1. NbSe2H (space group R3m): DD-r2SCANH calculated band gap 2.0 eV
2. Ba3SrCa4Sn4 (space group Pm): HSEsol calculated band gap 0.6 eV
3. Rb2Al2BiAsH2 (space group Pm), m/n superlattice, m = 1, n = 1: r2SCAN meta-GGA calculated band gap 1.3 eV
4. Sc2Ag2Cu2InGa (space group P-4m2), m/n superlattice, m = 1, n = 1: HSE06 hybrid DFT calculated band gap 0.0 eV
5. Fe6SiGe (space group Pm-3), m/n superlattice, m = 1, n = 1: HSE06 hybrid DFT calculated band gap 0.0 eV
6. NbS2H, two-dimensional structure, parallel bilayer, S-on-S stacking: HSE03 calculated band gap 2.7 eV
7. La2Ni2SnSiN2 (space group P4mm), 1 + 1 superlattice: HSE06 hybrid DFT calculated band gap 0.0 eV
8. BaCaAg4 (space group Pmmm), m/n superlattice, m = 1, n = 1: GGA-PBEsol calculated band gap 0.0 eV
9. hcp tin: HSE06 hybrid DFT calculated band gap 0.0 eV; vs expt.: Sn (α): band gap = 0.0 eV (300 K, direct)
10. ZrSe (space group Cmcm): GGA-PBEsol calculated band gap 0.0 eV
11. Li2Nb2FeRuPb2 (space group P-4m2), m/n superlattice, m = 2, n = 2: HSE06 hybrid DFT calculated band gap 1.2 eV
12. Ni4BC (space group P-6m2), m/n superlattice, m = 1, n = 1: r2SCAN meta-GGA calculated band gap 0.0 eV